Formula & Symmetry & Case & Theory & VBM depth below vacuum [eV] \\
\hline
Ag$_{2}$MgSe$_{4}$Sn & I$\bar{4}$2m & (103) surface, Ag-terminated, with Se and Mg beneath, from the bulk band edges & r2SCAN+rVV10 & 5.5 \\